Calculated properties

When unstrained Ga2Te3 (defect zincblende, F-43m) is measured, the band gap is 1.35 eV. With HSE, we obtain for Ga₂Te₃ (space group I4₁md) ((001) biaxial strain, ε = +1.5%) a theoretical energy gap of 1.77 eV. With HSE, we obtain for Rb₂SF₄Cl₂ (space group I4/m) a theoretical energy gap of 3.09 eV. Calculations on MgCN₂ (space group R3̄m) ((0001) biaxial strain, ε = +2%) with HSE yield a theoretical energy gap of 5.22 eV. With HSE, we obtain for Ag₂Hg₂P₂Se₅S₃ (space group P1) a theoretical energy gap of 1.98 eV. With GGA-PBEsol, we obtain for TiNbGeC (space group P-6m2) a theoretical energy gap of 0.00 eV. With HSE03, we obtain for Ba3PtAu2Sb3 (space group R32) a theoretical energy gap of 0.00 eV. With HSE06+D3, we obtain for PdS₂Cl₆ (space group P1̄) a theoretical energy gap of 3.08 eV. Calculations on Ga₆N₅P (space group P31m) (with the lattice vectors of Al₆N₅P) with r²SCAN0 yield a theoretical energy gap of 4.00 eV. Calculations on AlBN₂ (space group R3m) (at 20 gigapascals) with GGA-PBEsol yield a theoretical energy gap of 2.64 eV. With DFT-LDA, we obtain for VNiC (space group P6̄2m) a theoretical energy gap of 0.00 eV. With HSE, we obtain for KIF₂ (space group P6₃/mmc) ((101̄0) biaxial strain, ε = -3%) a theoretical energy gap of 3.03 eV. With HISS, we obtain for TiNiCuSi2 (space group I-4m2) a theoretical energy gap of 0.00 eV.